Calculated properties

| Formula | Symmetry | Functional | Result |
|---|---|---|---|
| tetragonal Cu2IrGa | P4/mmm, #123 | DFT (r2SCAN) | G-modulus 83.0 GPa; tensile modulus 219 GPa; transverse contraction ratio 0.32; density ρ 12.6 g/cm3; bulk modulus −V(∂P/∂V) 201 GPa; elastic anisotropy index Aᵁ 0.60 |
| hexagonal Hf6CoAs2 | P-62m, #189 | DFT (r2SCAN) | B0 146 GPa |
| tetragonal La2Zn4Ga3Al | P-4m2, #115 | DFT (r2SCAN) | unscreened Drude ħω_p 4.76 eV; minimum unscreened ħω_p over polarizations 4.02 eV; lowest volume plasmon energy Ep 13.43 eV; solar absorptance at zero transmittance 41 %; daylight transmittance of a 10 nm film 19 %; spectral width of the indefinite-permittivity range 0.00 eV |
| rhombohedral Ba2Ni2Zn | R-3m, #166 | r²SCAN+rVV10 | number of interstitial electrons per formula unit 0.07 |
| tetragonal RbKMg2As2 | P4mm, #99 | r²SCAN+rVV10 | energy separation between the two highest valence bands 0.00 eV |
| LaYNi2Ga2 | P-3m1 | DFT (r2SCAN) | orbital-resolved DOS at EF for La 5d (eV⁻¹ per La atom) 1.04; orbital-resolved DOS at EF for La 4f (eV⁻¹ per La atom) 0.14; orbital-resolved DOS at EF for Y 4d (eV⁻¹ per Y atom) 0.83; orbital-resolved DOS at EF for Ni 3d (eV⁻¹ per Ni atom) 0.69; orbital-resolved DOS at EF for Ga 4s (eV⁻¹ per Ga atom) 0.025; orbital-resolved DOS at EF for Ga 4p (eV⁻¹ per Ga atom) 1.10 |
| monoclinic Pt2GeSi | P2_1/m, #11 | DFT (r2SCAN) | Re(ε) at 633 nm 8.4; ε2 at 633 nm 16 |
| tetragonal Hf2Ir2Sn | P4/mbm, #127 | DFT (r2SCAN) | 450 nm reflectance 49 %; 550 nm reflectance 49 %; 633 nm reflectance 52 %; 650 nm reflectance 54 % |
| tetragonal CaScPd2 | P4/mmm, #123 | DFT (r2SCAN) | Re(ε) at 633 nm -7.2; ε2 at 633 nm 6.7 |
| tetragonal Ti3Nb | I4/mmm, #139 | DFT (r2SCAN) | 450 nm reflectance 52 %; 550 nm reflectance 54 %; 633 nm reflectance 56 %; 650 nm reflectance 57 % |
| orthorhombic Y2Ni2Sn3 | Cmcm, #63 | DFT (r2SCAN) | C_abs/V of a small sphere in water (400–700 nm) 14 μm²/μm³; C_abs/V of a small sphere in water (700–1350 nm) 5.2 μm²/μm³ |
| monoclinic KSc5S8 | C2/m, #12 | DFT (r2SCAN) | potassium 3p occupation number per atom 6.0; band center ε_3p − E_VBM of occupied K states -13.51 eV; scandium 3d occupation number per atom 1.6; sulfur 3p occupation number per atom 4.8; band center ε_3p − E_VBM of occupied S states -2.00 eV |